Compound  Symmetry  Case  Theory  Relative change in volume ΔV/V_0 [%]
hexagonal La2O2S  P-3m1  at 8 GPa  PBEsol  -6.228
NbP  I4_1md  at 3 GPa  PBEsol  -1.475